Calculated properties

When Hf4IrAu (space group P4/mmm) (+3% uniaxial strain along [001], other dimensions held) is calculated with PBEsol, the frequency of the lowest Γ-point optical mode (negative values denote imaginary frequencies) is 60.76 cm-1.
When MnCo (space group Pmma) (-0.5% biaxial strain in the (001) plane) is calculated with PET-OMat-S (machine-learned potential), the frequency of the lowest Γ-point optical mode (negative values denote imaginary frequencies) is 164.8 cm-1.
When PtCoSi (space group F-43m) is calculated with PBEsol, the frequency of the lowest Γ-point optical mode (negative values denote imaginary frequencies) is 232.8 cm-1, the e-ph coupling constant is 0.145 and the electronic MFP λ_e (T = 300 K) is 21.87 nm.
When CuC2N2Te2 (space group P-1) is calculated with HSE06+D3(BJ), the frequency of the lowest Γ-point optical mode (negative values denote imaginary frequencies) is -51.83 cm-1.
We ran HSE06+D3(BJ) on Pt4Se3S5 (space group P3m1) (remark: doubtful: it relaxed to a cell whose proportions differ from the given one's by over 8%) and found that its frequency of the lowest Γ-point optical mode (negative values denote imaginary frequencies) is 118.7 cm-1.
When Ti3S3Se2Te (space group R3) is calculated with HSE06+D3(BJ), the frequency of the lowest Γ-point optical mode (negative values denote imaginary frequencies) is 111.7 cm-1.
When Ga2Te2BrI (space group Cm) (using the Al2Te2BrI cell parameters) is calculated with optPBE-vdW, the frequency of the lowest Γ-point optical mode (negative values denote imaginary frequencies) is 30.60 cm-1.
When Sb3S2 (space group R-3m) is calculated with PBEsol, the frequency of the lowest Γ-point optical mode (negative values denote imaginary frequencies) is 40.30 cm-1.